Computed values

Task: estimate the PET-OMAD-S (machine-learned potential) result for Ca6As2Cl3Br3 in P4mm, no. 99.
Answer: lowest optical-branch frequency at the BZ center (negative for an imaginary mode) 34.29 1/cm

Task: estimate the DFT (PBEsol) result for an ultrathin sheet of CoFePBr (lattice parameters set to MnFePBr values).
Answer: computed E_gap 0.00 eV